Calculated properties

| formula | symmetry | case | functional | remark | ΔE<sub>sub</sub> [eV] |
|---|---|---|---|---|---|
| B<sub>2</sub>Ga<sub>2</sub>O<sub>7</sub>Sr | R32 | boron-site germanium, 1 in 8 | optPBE-vdW | doubtful: it includes the strain energy of another functional's geometry | 3.67 |
| ScRuGa5 | P4/mmm | Ta substituting for Sc, 1 in 4 | r2SCAN meta-GGA | - | 1.96 |
| As<sub>4</sub>Ga<sub>7</sub>P<sub>3</sub> | R3 | gallium-site mercury (site 3 of 3), 1 in 14 | PET-OMAD-S (machine-learned potential) | - | 1.42 |
| Cu<sub>6</sub>PdZn | P-6m2 | palladium-site platinum, 1 in 6 | HSE06 hybrid DFT | - | -0.14 |
| Cd2Hg3Zn2Te7 | P1 | Au substituting for Hg (site 3 of 3), 1 in 6 | BEEF-vdW | doubtful: it includes the strain energy of another functional's geometry | 0.49 |
| chalcopyrite-type zinc germanium phosphide | - | zinc-site arsenic, 1 in 8 | r2SCAN meta-GGA | - | 3.48 |
| Hf5Si3 | P-31m | Pd substituting for Hf (15-fold site), 1 in 30 | r2SCAN meta-GGA | - | 1.23 |
| shcherbinaite (vanadium pentoxide) | - | vanadium-site sodium, 1 in 8 | HSE06 hybrid DFT | doubtful: it includes the strain energy of another functional's geometry | 6.75 |
| Ge<sub>3</sub>OY<sub>5</sub> | P6<sub>3</sub>/mcm | yttrium-site scandium (8-fold site), 1 in 20 | r2SCAN meta-GGA | - | -0.03 |
| Cs<sub>2</sub>Ge<sub>3</sub>Te<sub>5</sub> | C2/m | cesium-site barium, 1 in 6 | PET-MAD-S 1.6 (machine-learned potential) | - | -1.37 |
| Ti2GaC MAX phase | P63/mmc | Mo substituting for Ti, 1 in 16 | WC | doubtful: it includes the strain energy of another functional's geometry | 0.72 |
| Ba<sub>3</sub>O<sub>9</sub>Ru<sub>2</sub>Zr | P6<sub>3</sub>/mmc | ruthenium-site antimony, 1 in 4 | SOGGA | doubtful: it includes the strain energy of another functional's geometry | -0.94 |
| β-molybdenum digermanide | - | molybdenum-site gold, 1 in 16 | r2SCAN meta-GGA | - | 2.78 |
| NbS<sub>4</sub>W | R3m | sulfur-site selenium (site 3 of 8), 1 in 24 | r2SCAN+D3(BJ) | - | 0.55 |
| AlCuPt<sub>2</sub> | Pmmm | copper-site lithium, 1 in 8 | DFT (PBEsol) | - | -0.87 |
| N<sub>6</sub>TaZr<sub>5</sub> | Pm | nitrogen-site arsenic (next to 1 Ta and 5 Zr), 1 in 12 | r2SCAN+D3(BJ) | - | 4.99 |
| Ni<sub>9</sub>Sb<sub>2</sub>Ta | P4/mmm | tantalum-site niobium, 1 in 4 | DFT (PBEsol) | - | 0.29 |
| CCr<sub>2</sub>Si<sub>2</sub>Y<sub>2</sub> | C2/m | silicon-site germanium, 1 in 8 | PET-MAD-S 1.6 (machine-learned potential) | - | 0.06 |
| As<sub>4</sub>CaCo<sub>6</sub> | P-6m2 | cobalt-site iron (11-fold site), 1 in 18 | r2SCAN+rVV10 | doubtful: the cells may be in different spin or electronic states, so their differences needn't come from the stated change | -0.51 |
| La2PdCu3Sn4 | C222 | Ga substituting for Sn (site 2 of 3), 1 in 12 | HSE06 hybrid DFT | doubtful: it includes the strain energy of another functional's geometry | -0.03 |
| B<sub>3</sub>Mo<sub>5</sub> | Fmmm | boron-site sulfur (10-fold site), 1 in 12 | SG4 | - | 0.64 |
| stannite Cu2CdSnSe4 | I-42m | Ge substituting for Se, 1 in 16 | SevenNet-0 (machine-learned potential) | - | 1.48 |
| Ca5Zn3 | Fmmm | Cu substituting for Zn (8-fold site), 1 in 12 | PET-OMat-S (machine-learned potential) | - | 0.40 |
| ordered Sn<sub>0.875</sub>Ge<sub>0.125</sub>O | P4mm | tin-site aluminum (site 3 of 5), 1 in 14 | SOGGA | doubtful: it includes the strain energy of another functional's geometry | -1.30 |